Calculated properties

When BaMn$_2$Fe$_4$O$_{11}$ (Cc) is calculated with r²SCAN+U, the electrons per atom (filled shells, O 2p) is 5.1 and the band centre from the valence band top (filled shells, O 2p) is -3.18 eV.
When PrPtSn (P$\bar{6}$2m) is calculated with r2SCAN, the electrons per atom (filled shells, Sn 5p) is 2.8 and the band centre from the Fermi level (filled shells, Sn 5p) is -3.11 eV.
We ran r²SCAN+U on Ca$_2$Cr(PO$_4$)$_2$·2H$_2$O (P$\bar{1}$) and found that its electrons per atom (filled shells, Cr 3d) is 4.4, its band centre from the valence band top (filled shells, Cr 3d) is -1.72 eV, its electrons per atom (filled shells, H 1s) is 0.4, its band centre from the valence band top (filled shells, H 1s) is -9.81 eV, its electrons per atom (filled shells, P 3p) is 1.0 and its band centre from the valence band top (filled shells, P 3p) is -7.31 eV.
When C$_{11}$H$_{13}$FN$_2$O$_5$ (P$\bar{1}$) is calculated with r²SCAN+rVV10, the electrons per atom (filled shells, N 2p) is 3.3, the band centre from the valence band top (filled shells, N 2p) is -5.57 eV, the electrons per atom (filled shells, F 2p) is 5.3 and the band centre from the valence band top (filled shells, F 2p) is -5.58 eV.
We ran r2SCAN on OsSi$_4$As$_4$ (P1) and found that its electrons per atom (filled shells, Os 5d) is 7.3, its band centre from the valence band top (filled shells, Os 5d) is -2.19 eV, its electrons per atom (filled shells, Si 3p) is 2.5, its electrons per atom (filled shells, As 4s) is 1.5, its band centre from the valence band top (filled shells, As 4s) is -11.26 eV and its electrons per atom (filled shells, As 4p) is 3.5.
We ran r²SCAN+rVV10 on C$_8$H$_4$MnO$_4$ (P2/c) and found that its electrons per atom (filled shells, O 2p) is 4.8 and its band centre from the valence band top (filled shells, O 2p) is -4.80 eV.
We ran r2SCAN on Nb$_3$Ni$_4$Ge$_4$ (Immm) and found that its electrons per atom (filled shells, Ge 4p) is 3.0 and its band centre from the Fermi level (filled shells, Ge 4p) is -4.23 eV.
When Y6PtSe5 (C2/m) is calculated with r2SCAN, the electrons per atom (filled shells, Y 4d) is 2.1, the electrons per atom (filled shells, Pt 5d) is 8.8, the band centre from the Fermi level (filled shells, Pt 5d) is -3.76 eV, the electrons per atom (filled shells, Se 4p) is 4.7 and the band centre from the Fermi level (filled shells, Se 4p) is -4.76 eV.
When C$_7$H$_{16}$ClN$_3$SSn (P$\bar{1}$) is calculated with r²SCAN+rVV10, the electrons per atom (filled shells, N 2p) is 3.4, the band centre from the valence band top (filled shells, N 2p) is -4.60 eV, the electrons per atom (filled shells, H 1s) is 0.6, the band centre from the valence band top (filled shells, H 1s) is -5.09 eV, the electrons per atom (filled shells, Sn 5s) is 1.1 and the band centre from the valence band top (filled shells, Sn 5s) is -7.41 eV.
When Ba$_2$InSn$_3$ (Fmmm) is calculated with r2SCAN, the electrons per atom (filled shells, Sn 5s) is 1.5, the band centre from the Fermi level (filled shells, Sn 5s) is -7.46 eV, the electrons per atom (filled shells, Sn 5p) is 3.2 and the band centre from the Fermi level (filled shells, Sn 5p) is -2.38 eV.
When Y4CoPt3 (Pmm2) is calculated with r2SCAN, the electrons per atom (filled shells, Y 4d) is 2.0, the band centre from the Fermi level (filled shells, Y 4d) is -2.50 eV, the electrons per atom (filled shells, Pt 5d) is 9.0, the band centre from the Fermi level (filled shells, Pt 5d) is -3.57 eV, the electrons per atom (filled shells, Co 3d) is 7.8 and the band centre from the Fermi level (filled shells, Co 3d) is -2.10 eV.
When CsRbNaSb (P-3m1) is calculated with r²SCAN+rVV10, the electrons per atom (filled shells, Cs 5p) is 6.0, the band centre from the valence band top (filled shells, Cs 5p) is -9.63 eV, the electrons per atom (filled shells, Rb 4p) is 6.0, the band centre from the valence band top (filled shells, Rb 4p) is -12.03 eV, the electrons per atom (filled shells, Sb 5s) is 1.8 and the band centre from the valence band top (filled shells, Sb 5s) is -7.25 eV.
We ran r²SCAN+U on LiPuF$_4$ (I4$_1$/a) and found that its electrons per atom (filled shells, Pu 6d) is 0.9, its band centre from the valence band top (filled shells, Pu 6d) is -6.18 eV, its electrons per atom (filled shells, Pu 5f) is 5.2, its band centre from the valence band top (filled shells, Pu 5f) is -0.59 eV, its electrons per atom (filled shells, F 2p) is 5.6 and its band centre from the valence band top (filled shells, F 2p) is -5.43 eV.
We ran r²SCAN+rVV10 on TaPd$_2$Se$_3$ (P2$_1$/m) and found that its electrons per atom (filled shells, Pd 4d) is 9.1, its band centre from the Fermi level (filled shells, Pd 4d) is -3.04 eV, its electrons per atom (filled shells, Ta 5d) is 3.8, its band centre from the Fermi level (filled shells, Ta 5d) is -3.32 eV, its electrons per atom (filled shells, Se 4p) is 4.3 and its band centre from the Fermi level (filled shells, Se 4p) is -3.58 eV.
We ran r²SCAN+rVV10 on RbCdScCl$_6$ (P$\bar{3}$1c) and found that its electrons per atom (filled shells, Rb 4p) is 6.0, its band centre from the valence band top (filled shells, Rb 4p) is -8.22 eV, its electrons per atom (filled shells, Cd 4d) is 10, its band centre from the valence band top (filled shells, Cd 4d) is -6.23 eV, its electrons per atom (filled shells, Sc 3d) is 1.5 and its electrons per atom (filled shells, Cl 3p) is 5.6.
When Zr$_4$GaAl (P4/mcc) is calculated with r2SCAN, the electrons per atom (filled shells, Al 3p) is 2.4 and the band centre from the Fermi level (filled shells, Al 3p) is -1.89 eV.